r2SCAN+U gives NaNiHP2O7 in P-1 a largest sphere-integrated spin magnetic moment of 1.74 μB.
r2SCAN+rVV10 predicts that NbW2MoS8 in #25 has a single-crystal elastic constant C11 of 233 GPa, a single-crystal elastic constant C12 of 9.4 GPa, a single-crystal elastic constant C13 of 59.1 GPa, a single-crystal elastic constant C22 of 55.6 GPa, a single-crystal elastic constant C23 of 9.7 GPa and a single-crystal elastic constant C33 of 232 GPa.
DFT-HSE06 gives Ba3SbP in Cmmm a calculated Eg (direct) of 0.34 eV, a calculated band gap with SOC of 0.26 eV and a calculated direct band gap with SOC of 0.26 eV.
DFT-r2SCAN predicts that Ba2Mg4AuGe3 in #115 has a dNN(Mg–Ge) of 2.69 Å, a dNN(Mg–Au) of 2.72 Å and a dNN(Ba–Au) of 3.58 Å.